First-principles data

Calculations on the reaction O-H* + Ru(PhEt)(Et-chd) → O-Ru(PhEt)(Et-chd·H)* (Ru(PhEt)(Et-chd) = (1-ethyl-1,4-cyclohexadiene)(ethylbenzene)ruthenium) at a full inhibitor layer of trimethoxy(propyl)silane (bound by Si(nPr)(OMe)3 + H* → SiC5H13O2* + CH4O; 2.8 per nm²), less one molecule per cell, on amorphous SiO2 with 4.1 OH per nm² (1.45 nm² cell, gas at 10 Pa) with transition-state theory on HSE06-D3(BJ)//r2SCAN+rVV10 (remark: not checked against measurements; from a constrained structure, not a true saddle; one patch of a glass that a learned potential made; the slab has a lower form; with estimated vibrations) yield a Arrhenius activation energy of the reaction from the adsorbed state (250 °C) of 2.49 eV, a log10 of the rate constant of the reaction from the adsorbed state in s⁻¹ (250 °C) of -11.0, a log10 of the reverse rate constant in s⁻¹ (250 °C) of 2.4 and a log10 of the forward rate per site in s⁻¹, ignoring the reverse reaction (250 °C) of -17.2.